cadmium telluride (CdTe)
functional: HSE06
computed direct band gap: 1.49 eV
computed E_g (with SOC): 1.19 eV
D_calc: 5.61 g/cm3
energy above the convex hull of competing phases: -357 meV/atom
experimental value: band gap 1.5 eV (sphalerite, at Γ), band gap 1.4 eV (p-type electrode), density 5.86 g/cm³ (cubic)

K₃Th₄Ir₁₀Si₁₀ [I4/mmm]
functional: r2SCAN+rVV10
computed band gap: 0.00 eV

ZrIBr2 [Pmmn]
functional: r2SCAN+rVV10
average volume per atom: 33.9 Å3/atom

BaSrNF [R3m], (112̄0)-oriented surface
functional: band alignment in G0W0 (on r2SCAN's bands)
remark: a learned potential puts a cut that couldn't be used 0.28 J/m² lower
G0W0 ionization potential: 3.12 eV
E_vac − E_CBM (G0W0, most stable face): 0.33 eV

Na3LiCd4Al4P8 [P1]
functional: an optimally tuned hybrid with spin-orbit coupling
computed band gap: 2.41 eV

SrLa₂O₄ [R3̄m]
functional: r2SCAN+rVV10
formation enthalpy: -3.52 eV atom⁻¹

Pb₂Bi₂Cu₂O₄TeSe [P4/nmm]
functional: r2SCAN+rVV10
formation enthalpy: -0.89 eV atom⁻¹

Ni₄GeSi₃ [P2₁/m], (012)-oriented surface
functional: r2SCAN
H₂O adsorption energy (r2SCAN): -0.60 eV
NH₃ adsorption energy (r2SCAN): -1.20 eV
r2SCAN adsorption energy difference (H₂O minus NH₃): 0.60 eV

Cu₂Al₂O₅ [Pna2₁]
functional: r2SCAN+U
shear modulus of elasticity: 100 GPa
tensile modulus: 258 GPa

NiCuZn₂ [Fm3̄m]
functional: r2SCAN
shear modulus of elasticity: 40 GPa
tensile modulus: 110 GPa

MoBO₃ [R3̄c]
functional: r2SCAN+U
D_calc: 5.06 g/cm3
energy above the convex hull of competing phases: -105 meV/atom

Sc₄Ti₃O₁₂ [P1̄]
functional: HSE06
computed direct band gap: 4.61 eV
D_calc: 4.22 g/cm3
energy above the convex hull of competing phases: 31 meV/atom

MgAl3B3O10 [P-1]
functional: HSE06
computed band gap: 8.40 eV

CdZn₇Se₈ [F4̄3m], (210)-oriented surface
functional: r2SCAN
remark: perhaps lowered by a distortion
specific surface energy: 0.70 J/m²

ScInI6 [P-31m]
functional: r2SCAN
average volume per atom: 43.1 Å3/atom

TiSi₆(BH₄)₄F₂₄ [R3]
functional: r2SCAN+rVV10
D_calc: 1.86 g/cm3
energy above the convex hull of competing phases: 39 meV/atom
cohesive energy E_c: 4.32 eV atom⁻¹

Cs₁₅Ca₁₆CrI₁₆Br₃₂ [Cm]
functional: r2SCAN0
computed band gap: 4.17 eV

Tm2Ru2Sn [Fdd2]
functional: r2SCAN
average volume per atom: 20.4 Å3/atom

NiPt₂Be₃ [P3̄m1], (101̄3)-oriented surface
functional: r2SCAN
specific surface energy: 2.09 J/m²

Na₂HfTe₃ [R3̄], (21̄1̄3)-oriented surface
functional: the study of adsorption in HSE06 (starting from r2SCAN+rVV10's structures)
energy of adsorption of CO from the Heyd–Scuseria–Ernzerhof (HSE06) functional: -0.63 eV

barium zinc tungstate (Ba₂ZnWO₆) [P3̄m1]
functional: HSE06
computed band gap: 4.39 eV

NaBC [Cmce]
functional: r2SCAN
formation enthalpy: -0.06 eV atom⁻¹

Ca₁₇AgMo₅TcO₃₆ [P1]
functional: HSE06
computed band gap: 1.70 eV

SrBe₂N₂ [I4/mcm]
functional: r2SCAN
D_calc: 3.75 g/cm3
energy above the convex hull of competing phases: -122 meV/atom
cohesive energy E_c: 5.02 eV atom⁻¹

Cs₂Cd₆S₇ [P4̄2₁m]
functional: r2SCAN+rVV10
D_calc: 4.80 g/cm3
energy above the convex hull of competing phases: 21 meV/atom
cohesive energy E_c: 3.01 eV atom⁻¹

NiIn₁₆Sn₁₆O₅₅ [P4̄3m]
functional: r2SCAN
average volume per atom: 12.3 Å3/atom

AlPoI [Pmn2₁]
functional: r2SCAN+rVV10
average volume per atom: 37.2 Å3/atom

KZr₂O₂N [P6₃mc]
functional: r2SCAN
net magnetic moment μ: 0.00 μB/atom

Co₄SiP₃ [Pm], (101̄)-oriented surface
functional: r2SCAN
remark: on the Si side of (10−1), next to Co
E_a(H₂* dissociation, r2SCAN): 0.00 eV

Sn₂SeS [Cm]
functional: optB86b-vdW
average volume per atom: 25.8 Å3/atom

Na₂Co₅O₁₀ [P2₁/m], (010)-oriented surface
functional: r2SCAN+U+rVV10
remark: may be polar
specific surface energy: 1.05 J/m²

Pt₂BP₇F₂₄ [Pm], (001)-oriented surface
functional: r2SCAN+rVV10
specific surface energy: 0.11 J/m²